RbHg2InS4 in No. 23
functional: r²SCAN
r2SCAN band gap without spin-orbit coupling: 2.08 eV

Sr4RhTaO8 in No. 65
functional: r²SCAN
r2SCAN band gap without spin-orbit coupling: 1.93 eV

Li4PTe in No. 2
functional: r²SCAN
r2SCAN band gap without spin-orbit coupling: 1.89 eV

GeAs4S8 in No. 216
functional: r²SCAN
r2SCAN band gap without spin-orbit coupling: 1.03 eV

Na5CuO4 in No. 129
functional: r²SCAN
r2SCAN band gap without spin-orbit coupling: 0.86 eV

C8H8O5 in No. 2
functional: r²SCAN
r2SCAN band gap without spin-orbit coupling: 3.81 eV

Cs2Ge4O7 in P-3m1
functional: r²SCAN
r2SCAN band gap without spin-orbit coupling: 3.74 eV

C13H13NO3 in No. 2
functional: r²SCAN
r2SCAN band gap without spin-orbit coupling: 2.99 eV

pyrite-type RuS2
functional: r²SCAN
r2SCAN band gap without spin-orbit coupling: 0.87 eV
measured: band gap = 1.4 eV

C13H9F2NO in P-1
functional: r²SCAN
r2SCAN band gap without spin-orbit coupling: 3.32 eV

C18H15ClO4 in No. 4
functional: r²SCAN
r2SCAN band gap without spin-orbit coupling: 2.92 eV

Rb4GeSe4 in No. 137
functional: r²SCAN
r2SCAN band gap without spin-orbit coupling: 2.29 eV

TlZnScF6 in Imma
functional: r²SCAN
r2SCAN band gap without spin-orbit coupling: 4.48 eV

K2U7O22 in No. 55
functional: r²SCAN
r2SCAN band gap without spin-orbit coupling: 1.72 eV

KNa3(SeO3)2 in P-3
functional: r²SCAN
r2SCAN band gap without spin-orbit coupling: 4.60 eV

P in No. 6
functional: r²SCAN
r2SCAN band gap without spin-orbit coupling: 1.24 eV
measured: P (black phosphorus, Cmce): band gap = 0.3 eV (direct)